Calculated properties

CH(ad) + O(ad) → C(ad) + OH(ad) on (10-15)-oriented Ru by rev-vdW-DF2 → r(C···H) of the scissile bond in the transition structure 1.32 angstrom, TS H···O distance (bond formation) 1.26 angstrom, ν‡ (magnitude of the imaginary frequency, fixed slab) 1424 cm-1, net Bader charge on the adsorbate in the activated complex -1.19 e, zero-point vibrational energy correction to the forward reaction barrier -0.11 eV